Simulation summary

L12 NbRu3, point defect Al_Nb, x_Al = 25% by HISS → DOS near EF (about ±0.4 eV) 0.754 states/eV per atom
C15 Mg2Th, point defect K_Th, 1 of 8 replaced by TM → DOS near EF (about ±0.4 eV) 0.964 states/eV per atom
Cu4 Pt3 in R3, #146 by HSEsol → DOS near EF (about ±0.4 eV) 0.431 states/eV per atom
Hf3Zr3GaSb2 in P-62m by HISS → DOS near EF (about ±0.4 eV) 0.285 states/eV per atom
Y2AgAl8 in P4/mmm by optB88-vdW → DOS near EF (about ±0.4 eV) 0.351 states/eV per atom
Ru1 Sn1 U1 in P31m, #157, point defect Va_Ru (q = 0) (next to 6 Sn and 3 U), supercell of 27 atoms by r2SCAN → DOS near EF (about ±0.4 eV) 0.969 states/eV per atom, spin polarization near the Fermi level 38.03 %, net μ_spin per cell 17.05 μ_B, largest local spin magnetic moment μ_spin 2.045 μ_B
Au1 Pt3 Zn2 in P4/mmm, #123 by HSEsol → DOS near EF (about ±0.4 eV) 0.258 states/eV per atom
Chevrel phase PuMo6Se8 in R-3, neutral Se vacancy (3-fold site), 30-atom cell by r2SCAN → DOS near EF (about ±0.4 eV) 0.481 states/eV per atom, spin polarization near the Fermi level 29.27 %, net μ_spin per cell 9.802 μ_B, largest local spin magnetic moment μ_spin 5.181 μ_B